HSE06+D3(BJ) predicts that FI₂KSn (P2₁/m) has a lowest optical phonon at the zone centre (negative if imaginary) of 42.18 cm⁻¹. DFT-PBEsol predicts that Li2GaBS4 (I-4) has a lowest optical phonon at the zone centre (negative if imaginary) of 124.2 cm⁻¹, a mean electronic relative permittivity of 5.313, a long-wavelength refractive index (mean over directions) of 2.305 and a birefringence (extraordinary less ordinary index) of 0.059. DFT-PBEsol gives BiNaSTe (R3m) a lowest optical phonon at the zone centre (negative if imaginary) of 80.02 cm⁻¹, a mean electronic relative permittivity of 11.44 and a long-wavelength refractive index (mean over directions) of 3.382. DFT-PBEsol gives AgAuHf₈Rh₂ (I4/mmm) (-3% biaxial strain in the (110) plane, other dimensions held) a lowest optical phonon at the zone centre (negative if imaginary) of 65.58 cm⁻¹. DFT-PBEsol gives Nb3Ti2Mo4 (P-3m1) a lowest optical phonon at the zone centre (negative if imaginary) of 115.7 cm⁻¹, a resistivity from phonons at 300 K (in the basal plane) of 25.72 μΩ cm, a resistivity from phonons at 300 K (along c) of 27.42 μΩ cm, an electron-phonon coupling constant λ of 0.646 and an electrons' mean free path at 300 K of 3.464 nm. HISS predicts that Ca₃Zn (Pm3̄m) has a lowest optical phonon at the zone centre (negative if imaginary) of 56.90 cm⁻¹. DFT-PBEsol predicts that NbTa2Mo3 (Amm2) has a lowest optical phonon at the zone centre (negative if imaginary) of 120.4 cm⁻¹, an electron-phonon coupling constant λ of 0.315 and an electrons' mean free path at 300 K of 12.87 nm. EAM (force field) predicts that Ta3Pd2 (I4/mmm) (+2% biaxial strain in the (001) plane, other dimensions held) has a lowest optical phonon at the zone centre (negative if imaginary) of 81.67 cm⁻¹. PET-OMat-S (machine-learned potential) gives Sc2NiAs (Amm2) (-2% biaxial strain in the (001) plane) a lowest optical phonon at the zone centre (negative if imaginary) of 129.9 cm⁻¹. WC predicts that NbPdPt (I4mm) (remark: doubtful: differences from other cells or methods may come from unequal k-meshes, smearings or other settings) has a lowest optical phonon at the zone centre (negative if imaginary) of 130.5 cm⁻¹. PET-OMat-S (machine-learned potential) predicts that AgMnO₂ (C2/m) (+2% biaxial strain in the (100) plane, other dimensions held) (remark: not the ground state) has a lowest optical phonon at the zone centre (negative if imaginary) of 89.01 cm⁻¹. MACE-MPA-0 (machine-learned potential) gives Li2InGaO4 (I-4) a lowest optical phonon at the zone centre (negative if imaginary) of 159.7 cm⁻¹. optB88-vdW gives GeNTi₂ (P6₃/mmc) a lowest optical phonon at the zone centre (negative if imaginary) of 92.91 cm⁻¹. DFT (r2SCAN) predicts that CaCoGaLa (F4̄3m) (remark: not the ground state) has a lowest optical phonon at the zone centre (negative if imaginary) of 79.79 cm⁻¹. DFT-PBEsol predicts that WAlO4 (C2/m) (+1% biaxial strain in the (001) plane) has a lowest optical phonon at the zone centre (negative if imaginary) of 150.4 cm⁻¹. vdW-DF2 predicts that HfS₂Te₂W (P6̄m2) has a lowest optical phonon at the zone centre (negative if imaginary) of 16.39 cm⁻¹. DFT-PBEsol gives AlGaMg (I4mm) a lowest optical phonon at the zone centre (negative if imaginary) of 122.8 cm⁻¹, a resistivity from phonons at 300 K (in the basal plane) of 8.399 μΩ cm, a resistivity from phonons at 300 K (along c) of 11.53 μΩ cm, an electron-phonon coupling constant λ of 0.789 and an electrons' mean free path at 300 K of 7.886 nm. vdW-DF2 predicts that NiSi2 (Fm-3m) (+3% uniaxial strain along [110], other dimensions held) has a lowest optical phonon at the zone centre (negative if imaginary) of 214.8 cm⁻¹. DFT-PBEsol predicts that CdCu₂Zn₄ (I4/mmm) has a lowest optical phonon at the zone centre (negative if imaginary) of 65.73 cm⁻¹. DFT (r2SCAN) predicts that SrScS2Cl (C2/m) has a lowest optical phonon at the zone centre (negative if imaginary) of -46.37 cm⁻¹, a mean electronic relative permittivity of 4.362 and a long-wavelength refractive index (mean over directions) of 2.088. DFT-PBEsol gives AuLaO2 (R-3m) (on the lattice of AgLaO2) a lowest optical phonon at the zone centre (negative if imaginary) of 84.27 cm⁻¹, a mean electronic relative permittivity of 5.261, a long-wavelength refractive index (mean over directions) of 2.294 and a birefringence (extraordinary less ordinary index) of -0.020. PET-MAD-S 1.6 (machine-learned potential) predicts that BaFGaSi (P4/nmm) (on the lattice of BaAlSiF) has a lowest optical phonon at the zone centre (negative if imaginary) of 67.92 cm⁻¹. WC gives wurtzite boron monophosphide (+0.75% biaxial strain in the (11-20) plane) a lowest optical phonon at the zone centre (negative if imaginary) of 207.5 cm⁻¹. PET-OMat-S (machine-learned potential) predicts that As₂Fe₂O₇ (C2/m) (remark: doubtful: it relaxed to a cell whose proportions differ from the given one's by over 8%) has a lowest optical phonon at the zone centre (negative if imaginary) of -98.31 cm⁻¹. DFT (LDA) predicts that Sb₂Se₂Te (R3m) (-3% uniaxial strain along [0001]) has a lowest optical phonon at the zone centre (negative if imaginary) of 56.46 cm⁻¹. DFT-PBEsol predicts that Sc2HfInC (P4/mmm) (+0.5% uniaxial strain along [110]) has a lowest optical phonon at the zone centre (negative if imaginary) of 122.5 cm⁻¹. DFT-PBEsol gives RbHgF (P4/nmm) a lowest optical phonon at the zone centre (negative if imaginary) of 22.27 cm⁻¹, a mean electronic relative permittivity of 8.096 and a long-wavelength refractive index (mean over directions) of 2.845. DFT (r2SCAN) gives Al₃AsP₂ (C222) (at 1.5 GPa) a lowest optical phonon at the zone centre (negative if imaginary) of 111.2 cm⁻¹, a mean lattice thermal conductivity at 300 K of 48.27 W/(m K) and a mean lattice thermal conductivity at 300 K with a single isotope of each element of 48.27 W/(m K). DFT (r2SCAN) gives LaMgNi₂Zn₂ (P3̄m1) a lowest optical phonon at the zone centre (negative if imaginary) of 71.43 cm⁻¹. DFT-PBEsol gives AgPS (Pnma) (+2.4% biaxial strain in the (001) plane, other dimensions held) a lowest optical phonon at the zone centre (negative if imaginary) of 28.18 cm⁻¹. DFT-PBEsol predicts that CdCs₂GeS₄ (I4̄) has a lowest optical phonon at the zone centre (negative if imaginary) of 39.87 cm⁻¹, a mean electronic relative permittivity of 4.923, a long-wavelength refractive index (mean over directions) of 2.219 and a birefringence (extraordinary less ordinary index) of -0.114. rVV10 predicts that Cl₂SZn₂ (P3̄m1) has a lowest optical phonon at the zone centre (negative if imaginary) of -34.27 cm⁻¹.